Calculated properties

bare Mo(110) surface, reaction MoO2(acac)2 → MoO(acac)2* + O* (MoO2(acac)2 = bis(acetylacetonato)dioxomolybdenum) at a full inhibitor layer of butanethiol (bound by BuSH → C4H9S* + ½ H2; 5.9 per nm²), less one molecule per cell,, 1.54 nm² cell by optB88-vdW//r2SCAN+rVV10 (remark: not checked against measurements; the inhibitors move aside, over an unknown barrier; the top may be a constrained point on the way into the layer) -> energy of the transition state with respect to the separated reactants 1.53 eV, shift of the transition-state energy by the inhibitor, inhibited less uninhibited surface, each at its best site 7.19 eV
Si(100)-(2×1), with one H on each dimer atom, Ga atom (in C2H6Ga; bonded to 2 C, and to Si of the surface) of the adsorbed product of the step Si-H* + GaMe3 → Si-GaMe2* + CH4, coverage 0.85 per nm² by r2SCAN+rVV10 (remark: the product may have lower forms) -> gallium–carbon bond length 1.96 Å, bond length between adsorbate Ga and surface Si 2.40 Å, z coordinate relative to the highest non-hydrogen atom of the slab without adsorbate 2.3 Å
amorphous porous organosilicate (SiCOH) with a 2:3 molar ratio of methyl groups to silicon (Si₂₇C₁₈O₄₅H₅₄ structural model), one Xe atom, at one cell's bottleneck, centred 2.98 Å from the nearest atom of the undisturbed glass, closest contact Xe to H 3.35 Å by r2SCAN+rVV10 (remark: not checked against measurements; the glass is a bond-switching model) -> permeation energy barrier ΔE_perm (top of the easiest pathway through the glass, with the free gas as zero) -0.15 eV, migration energy Em (deepest site to the peak of the lowest-barrier path across the glass) 0.09 eV, zero-point vibrational energy correction to the permeation barrier height 0.00 eV
gaseous SeHEt, name: ethylhydridoselenium by ωB97M-V//ωB97X-D3(BJ) (remark: the ion is at best metastable) -> Se 4p character of the added electron's orbital in the dissociated anion 98 %, root-mean-square radius of the orbital occupied by the excess electron in the dissociated anion 1.6 Å
self-trapped-hole peroxide state (q = +2) in low-density amorphous InGaZnO₄ (ρ = 4.75 g/cm³), on atoms within a few Å of an O site at the top of the valence band, originally bonded to Zn at 1.85 Å, Zn at 1.91 Å, In at 2.08 Å, Fermi level at the conduction band minimum, against the perfect film by r2SCAN (remark: a learned potential made the glass; not checked against measurements, and a related check on crystals missed; one site in one model; includes a lasting rearrangement of the glass; the holes would rather be in the valence band) -> ΔEf (charge +2) 3.74 eV
hydroxylated monoclinic ZrO₂(-111) with 4.5 bridging OH nm⁻², MoO2Cl2 adsorbed on a full inhibitor layer of ethanol (bound by EtOH + OH* → C2H5O* + H2O; 4.5 per nm²), less one molecule per cell,, 1.33 nm² cell by transition-state theory on rev-vdW-DF2//r2SCAN+rVV10 (remark: not checked against measurements; with estimated vibrations) -> Arrhenius Ea for molecular desorption at 400 °C 1.62 eV, decadic logarithm of the molecular desorption rate constant in s⁻¹ at 250 °C 3.0, decadic logarithm of the molecular desorption rate constant in s⁻¹ at 400 °C 6.5, decadic logarithm of the molecular desorption rate constant in s⁻¹ at 550 °C 8.7
amorphous In-Ga-Zn oxide (In:Ga:Zn = 2:1:1), O atom (bonded to 1 In, 1 Ga and 1 Zn at 1.90 to 2.07 Å), defect-free, quenched sample 4 by r2SCAN (remark: such values missed their lab check; a learned potential made the glass) -> C_Q(¹⁷O) 5.97 MHz, ηQ 0.40
Ca and Si co-doped wurtzite AlN (16.7% and 16.7% of cation sites, respectively), (0001) film at +3% biaxial strain, one quasi-random Al32Ca8Si8N48 cell by LDA (remark: not checked against measurements) -> stiffened longitudinal acoustic velocity along c 9.26 km s⁻¹
O substituting for one Rh atom at a depth of 4.3 Å in Rh(111), O relaxes off the site by r2SCAN+rVV10 on rescaled rev-vdW-DF2 geometries (remark: the same calculation in rev-vdW-DF2 missed its lab check on pure metals; the slab may have a lower magnetic state) -> E_f(O_Rh) referenced to H₂O(g) − H₂(g) and solid Rh 3.73 eV
monoclinic P21/c Hf₀.₅Zr₀.₅O₂ with uncompensated V_O on 1.56% of the O sites, clamped to the polar phase's (001) plane at 0% biaxial strain, in its own lowest orientation, one quasi-random Hf16Zr16O63 cell by r2SCAN+rVV10 -> ρ 8.051 g cm⁻³, effective IR-active phonon frequency 352 cm⁻¹
amorphous SiO₂ with 4.1×10¹⁴ OH/cm², reaction O-[C3H9Si]* + Zr(NMe2)4 → O-Zr(NMe2)3* + [C3H9Si]NMe2 (Zr(NMe2)4 = tetrakis(dimethylamido)zirconium) at a full inhibitor layer of (dimethylamino)trimethylsilane (bound by SiMe3(NMe2) + H* → SiC3H9* + C2H7N; 2.8 per nm²), 1.45 nm² cell by r2SCAN+rVV10 (remark: one patch of a glass that a learned potential made; the slab has a lower form) -> Si–N distance between the reacting atoms in the transition state 2.45 Å, Zr–O distance between the reacting atoms in the transition state 3.84 Å, Si–O distance between the reacting atoms in the transition state 1.76 Å, Zr–N distance between the reacting atoms in the transition state 2.20 Å
Cu (Fm-3m), Rh on Cu's site at the top of the slip by 1/2[1-10] on (110) by r2SCAN (remark: not checked against measurements) -> E_seg at the site nearest the fault plane, negative for binding 0.193 eV, minimum segregation energy among sites near the fault, negative if attractive 0.006 eV